Computed values

| formula | symmetry | case | functional | remark | result | measured |
|---|---|---|---|---|---|---|
| SnZn3TeSe3 | Pm | - | HSE06 | - | density 5.250 g/cm³; mean distance to the nearest neighbour 2.526 Å; lattice constant a 6.201 Å; lattice constant b 4.185 Å; lattice constant c 8.365 Å; β of the conventional cell 98.16 ° | - |
| B8 BaO | - | - | r2SCAN | - | lattice constant a 3.785 Å; lattice constant c 6.615 Å; density 6.204 g/cm³; mean distance to the nearest neighbour 2.740 Å | BaO (cubic, Fm-3m): density 5.992 g/cm³ (single crystal, 298 K) |
| TaCdI4 | C2/m, #12 | - | optB88-vdW | - | density of states within about 0.2 eV of the Fermi level 0.603 states/eV per atom | - |
| Hf3WO8 | Immm, #71 | on the lattice of Ir3WO8 | r2SCAN | without LO-TO splitting | highest zone-center phonon frequency 943 cm⁻¹ | - |